DFT results

* Ag4CuIn [P4/mmm], (110) surface, 6.3 Å film: HISS (remark: doubtful: it includes the strain energy of another functional's geometry) E_surf 0.9 J m-2
* cubic ZrS₂ [No. 227], (001) surface plane, 12.9-Å-thick slab: HISS (remark: doubtful: it includes the strain energy of another functional's geometry) E_surf 0.6 J m-2
* hexagonal Sc₂Se [No. 194], (10-10) surface plane, 9.2-Å-thick slab: DFT (LDA) (remark: doubtful: it includes the strain energy of another functional's geometry) E_surf 1.3 J m-2
* orthorhombic UTcC₂ [No. 62], (001) surface plane, 16.4-Å-thick slab: hybrid DFT (HSE06) (remark: doubtful: it includes the strain energy of another functional's geometry) E_surf 2.9 J m-2
* tetragonal LaZnSi [No. 109], (110) surface plane, 4.5-Å-thick slab: DFT (PBEsol) E_surf 1.2 J m-2
* trigonal U₂SbN₂ [No. 164], (11-20) surface plane, 3.8-Å-thick slab: MACE-MPA-0 (machine-learned potential) E_surf 1.0 J m-2
* orthorhombic NaIO₃ [No. 62], (100) surface plane, 6.4-Å-thick slab: SCAN+rVV10 (remark: doubtful: it includes the strain energy of another functional's geometry) E_surf 0.5 J m-2
* Sr3SiCl2 [Immm], (010) surface, 13.2 Å film: r2SCAN+D3(BJ) E_surf 0.3 J m-2
* monoclinic Sr₅N₂Se₂ [No. 12], (110) surface plane, 9.2-Å-thick slab: DFT (LDA) (remark: doubtful: it includes the strain energy of another functional's geometry) E_surf 0.6 J m-2
* rhombohedral Hg₄ZnSe₂Te₃ [No. 160], (11-20) surface plane, 4.4-Å-thick slab: HISS (remark: doubtful: it includes the strain energy of another functional's geometry) E_surf 0.1 J m-2
* rhombohedral Ta₂W₃Mo₂ [No. 166], (10-11) surface plane, 11.4-Å-thick slab: EAM (force field) E_surf 2.9 J m-2
* orthorhombic BaIrIn₂ [No. 63], (001) surface plane, 8.1-Å-thick slab: HSE03+SOC (remark: doubtful: it includes the strain energy of another functional's geometry) E_surf 0.8 J m-2
* YRh2Sn [P63/mmc], (10-10) surface, 11.5 Å film: hybrid DFT (HSE06) (remark: doubtful: it includes the strain energy of another functional's geometry) E_surf 1.7 J m-2
* stannite Cu2CdSiTe4 [I-42m], (100) surface, 15.2 Å film: DFT (PBEsol) E_surf 0.6 J m-2
* trigonal Ti₂C [No. 164], (11-20) surface plane, 9.1-Å-thick slab: r2SCAN+rVV10 E_surf 3.0 J m-2
* rhombohedral Sc₄HfAl₂ [No. 166], (10-11) surface plane, 8.2-Å-thick slab: hybrid DFT (HSE06) (remark: doubtful: it includes the strain energy of another functional's geometry) E_surf 1.5 J m-2
* cubic Mn₂Rh₆B [No. 225], (111) surface plane, 8.9-Å-thick slab: DFT (r2SCAN) E_surf 2.0 J m-2
* In2AlNP2 [Imm2], (010) surface, 9.8 Å film: DFT (r2SCAN) E_surf 0.9 J m-2
* orthorhombic Sr₂OTe [No. 63], (110) surface plane, 8.1-Å-thick slab: DFT (PBEsol) E_surf 0.6 J m-2
* CoNi [Pnma], (100) surface, 8.5 Å film: DFT (PBEsol) E_surf 2.6 J m-2
* rhombohedral Ni₃Cu₂ [No. 166], (10-11) surface plane, 8.5-Å-thick slab: PET-OMat-S (machine-learned potential) E_surf 2.1 J m-2
* trigonal In₂GaAs₂Sb [No. 164], (10-10) surface plane, 6.8-Å-thick slab: DFT (PBEsol) E_surf 0.6 J m-2
* Sc2HfP2 [P4/mbm], (101) surface, 12.7 Å film: MACE-MPA-0 (machine-learned potential) E_surf 1.8 J m-2
* cubic MgLaCuZn [No. 216], (110) surface plane, 7.3-Å-thick slab: hybrid DFT (HSE06) (remark: doubtful: it includes the strain energy of another functional's geometry) E_surf 1.0 J m-2
* tetragonal La₂AsSe [No. 123], (110) surface plane, 15.2-Å-thick slab: optB88-vdW (remark: doubtful: it includes the strain energy of another functional's geometry) E_surf 0.7 J m-2
* YSeF [P63/mmc], (11-20) surface, 3.9 Å film: hybrid DFT (HSE06) E_surf 0.3 J m-2
* trigonal Co₅Pd [No. 164], (10-10) surface plane, 6.6-Å-thick slab: SevenNet-l3i5 (machine-learned potential) E_surf 2.2 J m-2
* rhombohedral Ta₇Mo [No. 166], (11-20) surface plane, 11.5-Å-thick slab: DFT (r2SCAN) E_surf 2.6 J m-2
* orthorhombic BaCa₂Sn [No. 63], (001) surface plane, 9.0-Å-thick slab: DFT (PBEsol) E_surf 0.6 J m-2
* cubic HfPdAgAl [No. 216], (110) surface plane, 11.4-Å-thick slab: DFT (r2SCAN) E_surf 1.5 J m-2
* tetragonal VSiSb [No. 129], (100) surface plane, 5.3-Å-thick slab: hybrid DFT (HSE06) (remark: doubtful: it includes the strain energy of another functional's geometry) E_surf 1.5 J m-2
* tetragonal BaZn₂AlGe [No. 107], (100) surface plane, 6.7-Å-thick slab: hybrid DFT (HSE06) (remark: doubtful: it includes the strain energy of another functional's geometry) E_surf 0.8 J m-2